Calculated properties

With PBE0-D3(BJ), we obtain for the gas-phase reaction Zn(vinyl)2 → Zn(vinyl) + vinyl a Zn-C distance to the leaving ligand in the reactant of 1.910 Å, a total Wiberg-Mayer bond order to the leaving ligand of 0.53, a relaxed force constant of the bond that breaks of 245 N/m, a Bader charge on the leaving ligand in the reactant of -0.43 e and an electronic dissociation energy to unrelaxed fragments of 369 kJ/mol.

Calculations on the gas-phase reaction Zn(CH2tBu)Cl → ZnCl + CH2tBu with PBE0-D3(BJ) yield a Zn-C distance to the leaving ligand in the reactant of 1.926 Å, a total Wiberg-Mayer bond order to the leaving ligand of 0.65, a relaxed force constant of the bond that breaks of 227 N/m, a Bader charge on the leaving ligand in the reactant of -0.30 e and an electronic dissociation energy to unrelaxed fragments of 332 kJ/mol.

With PBE0-D3(BJ), we obtain for the gas-phase reaction ZnH(nPr) → ZnH + nPr a Zn-C distance to the leaving ligand in the reactant of 1.942 Å, a total Wiberg-Mayer bond order to the leaving ligand of 0.51, a relaxed force constant of the bond that breaks of 217 N/m, a Bader charge on the leaving ligand in the reactant of -0.39 e and an electronic dissociation energy to unrelaxed fragments of 325 kJ/mol.

Calculations on the gas-phase reaction Zn(acac)2(C2H4) → Zn(acac)2 + C2H4 (acac: acetylacetonato) with PBE0-D3(BJ) (remark: a ligand is only loosely held) yield a Zn-C distance to the leaving ligand in the reactant of 3.638 Å, a total Wiberg-Mayer bond order to the leaving ligand of 0.00, a Bader charge on the leaving ligand in the reactant of 0.01 e and an electronic dissociation energy to unrelaxed fragments of 17 kJ/mol.